Calculated properties

With HSE12, we obtain for Si substituting for C in hexagonal WC (space group P-6m2) (5.56% Si) an electronic density of states near the Fermi level (within about 0.4 eV) of 0.092 states/eV per atom.
With HSE06 hybrid DFT, we obtain for magnesium cadmium telluride (MgCd₂Te₃) (space group Cm) a calculated max. energy gap near EF of 2.087 eV and a calculated E_LUMO − E_HOMO of 2.087 eV.